Calculated properties

formula & symmetry & case & functional & remark & result \\
\hline
YHfPt$_{6}$ & P4/mmm & neutral $\mathrm{Va_{Y}}$ center, 32-atom cell & r²SCAN+SOC & - & density of electronic states g(E) within roughly 0.4 eV on either side of the Fermi level 0.636 states/eV per atom \\
β1-Ni$_{3}$Si & - & $\mathrm{Be_{Ni}}$ center, 1 in 24 & GGA-PBEsol & - & density of electronic states g(E) within roughly 0.4 eV on either side of the Fermi level 0.452 states/eV per atom \\
HfFe$_{2}$B$_{2}$ & I4/mmm & - & r²SCAN & - & density of electronic states g(E) within roughly 0.4 eV on either side of the Fermi level 0.366 states/eV per atom; maximum local spin moment 1.995 μB \\
Ti$_{3}$Si$_{5}$Ge & C2 & - & r²SCAN-L & - & density of electronic states g(E) within roughly 0.4 eV on either side of the Fermi level 0.422 states/eV per atom \\
Sc$_{3}$Te$_{2}$Se$_{2}$ & P$\bar{1}$ & $\mathrm{Ga_{Sc}}$ center (next to 3 Se and 3 Te), 1 in 12 & SG4 & - & density of electronic states g(E) within roughly 0.4 eV on either side of the Fermi level 0.314 states/eV per atom \\
Te$_{3}$As$_{4}$ & C2/m & - & MS0 & - & density of electronic states g(E) within roughly 0.4 eV on either side of the Fermi level 0.174 states/eV per atom \\
ordered Hf$_{0.6}$Zr$_{0.4}$N & Cm & - & GGA-PBEsol & - & density of electronic states g(E) within roughly 0.4 eV on either side of the Fermi level 0.340 states/eV per atom \\
PdNi$_{7}$ & Fm$\bar{3}$m & neutral $\mathrm{Ni_{Pd}}$ center, 32-atom cell & DFT-LDA & - & density of electronic states g(E) within roughly 0.4 eV on either side of the Fermi level 1.651 states/eV per atom; near-E$_{F}$ spin polarization -58.13 %; maximum local spin moment 0.672 μB \\
Cr$_{2}$B & I4/mcm & $\mathrm{Mn_{Cr}}$ center, 1 in 16 & r²SCAN & - & density of electronic states g(E) within roughly 0.4 eV on either side of the Fermi level 0.756 states/eV per atom \\
Ti2MnIr2CuGa2 & P-4m2 & Sn substituting for Ga, 1 in 8 & OFR2 & - & density of electronic states g(E) within roughly 0.4 eV on either side of the Fermi level 0.354 states/eV per atom \\
Ru2Al3 & I4/mmm & Ti substituting for Ru, 1 in 10 & rVV10 & - & density of electronic states g(E) within roughly 0.4 eV on either side of the Fermi level 0.312 states/eV per atom \\
Y2Pt4Ge3Si & P-4m2 & neutral H interstitial, 30-atom cell & r²SCAN & - & density of electronic states g(E) within roughly 0.4 eV on either side of the Fermi level 0.357 states/eV per atom \\
ordered CaMg$_{0.5}$Zn$_{1.5}$ & P6$_{3}$/mmc & neutral $\mathrm{Va_{Ca}}$ center, 36-atom cell & r²SCAN+D3(BJ)-ATM & - & density of electronic states g(E) within roughly 0.4 eV on either side of the Fermi level 0.509 states/eV per atom \\
Ti$_{3}$PtO & I4/mcm & $\mathrm{Zr_{Ti}}$ center (15-fold site), 16.7% Zr & optB86b-vdW & - & density of electronic states g(E) within roughly 0.4 eV on either side of the Fermi level 0.986 states/eV per atom \\
La$_{3}$RhAl$_{3}$Sn$_{2}$ & P31m & $\mathrm{Ge_{Sn}}$ center, 1 in 6 & rev-vdW-DF2 & - & density of electronic states g(E) within roughly 0.4 eV on either side of the Fermi level 0.460 states/eV per atom \\
Ti7GaN2 & Fm-3m & P substituting for N, 1 in 8 & r²SCAN+D3(BJ)-ATM & doubtful: the average over energy may be far from the value at the Fermi level itself, and can even change the other way & density of electronic states g(E) within roughly 0.4 eV on either side of the Fermi level 0.828 states/eV per atom \\